First-principles data

| crystal | symmetry | system | functional | result |
|---|---|---|---|---|
| ordered Si$_{0.5}$Ge$_{2.5}$N$_{4}$ | #6 | (001) in-plane biaxial strain of +1.6%, no out-of-plane cell relaxation | r2SCAN | average nearest-neighbor distance 1.822 angstrom; shortest center-to-vertex distance in the Si coordination polyhedron 1.746 angstrom; maximum first-shell Si–neighbour separation r$_{max}$ 1.804 angstrom |
| CsRbYTlCl$_{6}$ | #216 | at the lattice parameters of CsRbScTlCl$_{6}$ | PBEsol | average nearest-neighbor distance 2.852 angstrom; average distance from the Y site to its 6 nearest neighbors 2.562 angstrom |
| Ir$_{2}$GaSb | #187 | [11$\bar{2}$0], [1$\bar{1}$00] shear strain component = +1.5% | PBE | average nearest-neighbor distance 2.632 angstrom; shortest center-to-vertex distance in the Sb coordination polyhedron 2.677 angstrom; maximum first-shell Sb–neighbour separation r$_{max}$ 2.682 angstrom |
| TiMo | #65 | +1% [010] uniaxial strain, lateral dimensions fixed | PBE | average nearest-neighbor distance 2.674 angstrom; shortest center-to-vertex distance in the Ti coordination polyhedron 2.674 angstrom; maximum first-shell Ti–neighbour separation r$_{max}$ 3.192 angstrom |
| calcium nitride bromide | #166 | (0001) in-plane biaxial strain of +2.25%, no out-of-plane cell relaxation | PBEsol | average nearest-neighbor distance 2.627 angstrom; shortest center-to-vertex distance in the Br coordination polyhedron 3.088 angstrom; maximum first-shell Br–neighbour separation r$_{max}$ 3.088 angstrom |
| ScCrInC | #187 | at the lattice parameters of ScNbInC | PBEsol | average nearest-neighbor distance 2.368 angstrom; average distance from the Cr site to its 3 nearest neighbors 2.040 angstrom |
| WVSn$_{2}$S$_{8}$ | #12 | +1.5% [010] uniaxial strain, lateral dimensions fixed | PBEsol | average nearest-neighbor distance 2.396 angstrom; shortest center-to-vertex distance in the Sn coordination polyhedron 2.605 angstrom; maximum first-shell Sn–neighbour separation r$_{max}$ 2.650 angstrom |
| GaVO$_{2}$Se$_{2}$ | #187 | at the lattice parameters of InVO$_{2}$Se$_{2}$ | PBE+D3(BJ) | average nearest-neighbor distance 2.415 angstrom; average distance from the Ga site to its 6 nearest neighbors 2.840 angstrom |
| fluorite-type stannic oxide | - | - | PBEsol | average nearest-neighbor distance 2.204 angstrom; length of lattice vector a 5.090 angstrom; average distance from the Sn site to its 8 nearest neighbors 2.204 angstrom |
| GeZrO4 | P4/mmm | on the lattice of HfZrO4 | PBEsol | average nearest-neighbor distance 2.167 angstrom; average distance from the Ge site to its 8 nearest neighbors 2.158 angstrom |
| Ba$_{3}$ZrHf$_{2}$O$_{9}$ | #123 | at the lattice parameters of Ba$_{3}$ZrTi$_{2}$O$_{9}$ | r2SCAN | average nearest-neighbor distance 2.201 angstrom; average distance from the Hf site to its 6 nearest neighbors 2.034 angstrom |
| NbWS$_{3}$Se | #156 | (0001) in-plane biaxial strain of +3%, no out-of-plane cell relaxation | rev-vdW-DF2 | average nearest-neighbor distance 2.491 angstrom; shortest center-to-vertex distance in the Se coordination polyhedron 2.572 angstrom; maximum first-shell Se–neighbour separation r$_{max}$ 2.572 angstrom |
| KLaSi$_{4}$ | #47 | (100) in-plane biaxial strain of +3%, no out-of-plane cell relaxation | PBE | average nearest-neighbor distance 2.691 angstrom; shortest center-to-vertex distance in the La coordination polyhedron 3.335 angstrom; maximum first-shell La–neighbour separation r$_{max}$ 3.433 angstrom |
| Li$_{2}$HfWO$_{6}$ | #146 | +3.6% [0001] uniaxial strain, lateral dimensions fixed | PBE | average nearest-neighbor distance 1.979 angstrom; shortest center-to-vertex distance in the Hf coordination polyhedron 2.013 angstrom; maximum first-shell Hf–neighbour separation r$_{max}$ 2.208 angstrom |
| InGaMgO$_{4}$ | #160 | [1$\bar{1}$00], [0001] shear strain component = +1.2% | LDA | average nearest-neighbor distance 1.962 angstrom; shortest center-to-vertex distance in the Mg coordination polyhedron 1.955 angstrom; maximum first-shell Mg–neighbour separation r$_{max}$ 1.971 angstrom |
| NiPtGeSi | #31 | at the lattice parameters of IrPtGeSi | r2SCAN | average nearest-neighbor distance 2.412 angstrom; average distance from the Ni site to its 10 nearest neighbors 2.681 angstrom |
| MnPtIn | #194 | - | PBE | average nearest-neighbor distance 2.726 angstrom; length of lattice vector a 4.619 angstrom; lattice constant c 5.692 angstrom; average distance from the In site to its 11 nearest neighbors 2.893 angstrom |
| ordered Sc$_{0.5}$Ga$_{0.5}$N | #156 | at the lattice parameters of InGaN$_{2}$ | r2SCAN | average nearest-neighbor distance 2.019 angstrom; average distance from the Sc site to its 4 nearest neighbors 2.100 angstrom |
| RbCuH$_{2}$O$_{2}$ | #5 | at the lattice parameters of KCuH$_{2}$O$_{2}$ | PBEsol | average nearest-neighbor distance 1.391 angstrom; average distance from the Rb site to its 12 nearest neighbors 2.891 angstrom |
| PtPdSi$_{2}$ | #4 | at the lattice parameters of CoPdSi$_{2}$ | r2SCAN | average nearest-neighbor distance 2.353 angstrom; average distance from the Pt site to its 13 nearest neighbors 2.666 angstrom |
| TaNiAl$_{2}$ | #119 | +3% [110] uniaxial strain, lateral dimensions fixed | LDA | average nearest-neighbor distance 2.646 angstrom; shortest center-to-vertex distance in the Ni coordination polyhedron 2.646 angstrom; maximum first-shell Ni–neighbour separation r$_{max}$ 2.755 angstrom |
| Co$_{5}$Ni | #10 | (001) in-plane biaxial strain of +1.5%, no out-of-plane cell relaxation | PBEsol | average nearest-neighbor distance 2.449 angstrom; shortest center-to-vertex distance in the Co coordination polyhedron 2.443 angstrom; maximum first-shell Co–neighbour separation r$_{max}$ 2.494 angstrom |
| MoSn$_{2}$S$_{6}$ | #12 | (001) in-plane biaxial strain of -3.6%, no out-of-plane cell relaxation | rev-vdW-DF2 | average nearest-neighbor distance 2.465 angstrom; shortest center-to-vertex distance in the Sn coordination polyhedron 2.521 angstrom; maximum first-shell Sn–neighbour separation r$_{max}$ 2.631 angstrom |
| MnFe2Pd4Ni5 | Pmm2 | +2% biaxial strain in the (001) plane, other dimensions held | PBEsol | average nearest-neighbor distance 2.584 angstrom; shortest center-to-vertex distance in the Ni coordination polyhedron 2.543 angstrom; maximum first-shell Ni–neighbour separation r$_{max}$ 2.715 angstrom |